Simulation summary

With PET-MAD-S 1.6 (machine-learned potential), we obtain for the (100) AlAg2 surface (No. 15) (film 7.1 angstroms in thickness) a surface formation energy of 1.1 J m⁻².